DFT results

We ran r2SCAN+rVV10 on tricarbonyl(1,3-cyclohexadiene)ruthenium adsorbed on a full inhibitor layer of acetylacetone (enol) (bound by Hacac → C5H7O2* + ½ H2; 2.5 per nm²), less one molecule per cell, on bare Ru(0001) (1.57 nm² cell) and found that its shortest adsorbate–surface C–Ru distance (C of the adsorbate, Ru of the surface) is 1.99 Å, its height of the precursor Ru atom above the topmost heavy atom of the undisturbed layer is -0.4 Å and its net Bader charge on the adsorbed molecule is -1.65 e.